Computed values

compound & symmetry & method & volume [Å³/atom] \\
\hline
rhombohedral Mn$_{2}$FeGaO$_{6}$ & R3 & r2SCAN+U & 10.0 \\
tetragonal NaLi$_{2}$TaTe$_{4}$ & P-42m & DFT-r2SCAN & 41.9 \\